Calculations on BaLaScHfO6 (R3) with LDA yield an electron band mass of 0.57 m_0.
With HSE, we obtain for CuGeAs2 (I-42d) a lowest q = 0 optical phonon frequency ν_opt (minus sign if imaginary) of 70.63 1/cm.
With LDA, we obtain for TiS2 (R-3m) a theoretical VBM–CBM gap of 0.00 eV. Measurements on TiS2 (1T, P-3m1) find a band gap of 0.17 eV.
With AM05, we obtain for Au2ZnSnS3Se (P1) an average volume per atom of 22.5 A^3/atom.
Calculations on ordered GaP0.8Sb0.2 (I-4) with r²SCAN (remark: doubtful) yield an electron band mass of 0.30 m_0.
With SOGGA, we obtain for YNiHgSn2 (I-4m2) an enthalpy of formation of -0.27 eV per atom.
With r²SCAN, we obtain for W5Cr (P4/mmm) a density of states N(E) averaged over approximately EF ± 0.2 eV of 0.469 states/eV per atom.
With GGA-PBEsol, we obtain for Mg2Hg4SeS5 (Cm) (remark: doubtful: it relaxed to a cell whose proportions differ from the given one's by over 8%) a directionally averaged hole effective mass (harmonic mean) of 0.195 m_0, an arithmetic mean of the Voigt and Reuss shear moduli of 15.96 GPa, an E_VRH of 43.80 GPa, a maximum phonon frequency at Γ (simulation cell) of 339.7 1/cm, a mixing energy relative to MgHg2S3 and MgHg2Se3 in the Imm2 structure of 7.361 meV per atom and a Poisson's ratio νH in the Hill approximation of 0.372.
With HSE, we obtain for Al6GaSb3As4 (R3m) a theoretical VBM–CBM gap of 0.68 eV.
With PET-OMat-S+D3(BJ) (machine-learned potential), we obtain for Sn3Si2Ge (Imm2) ((001)-plane biaxial strain: -1.5%, cell clamped out of plane) a lowest q = 0 optical phonon frequency ν_opt (minus sign if imaginary) of 54.93 1/cm.
With LDA, we obtain for Pd3Pt3Ag2 (P2/m) (remark: doubtful: it includes the strain energy of another functional's geometry) a mixing energy relative to Pt3Ag and Pd3Ag in the R-3m structure of -20.28 meV per atom.
Calculations on quaternary Heusler MnCoNiAl with GGA-PBEsol (remark: without LO-TO splitting) yield a highest optical phonon frequency at Γ of 340 1/cm.